Q: What does transition-state theory on r2SCAN+rVV10 give for the reaction Si-H* + B2H6 → Si-B2H5* + H2 on H-covered Si₀.₅Ge₀.₅(100)-(2×1) in which both atoms of every dimer carry one H each (A = 1.22 nm², P = 10 Pa) (remark: this method missed its lab check on sticking probabilities; an approximate top, which may be no true saddle; one random arrangement of the alloy; with estimated vibrations)?
A: The log10(ν / s⁻¹) of the reaction out of the adsorbed state at 250 °C is 12.1 and the log10 of the forward rate constant from the adsorbed state (s⁻¹) at 250 °C is -2.9.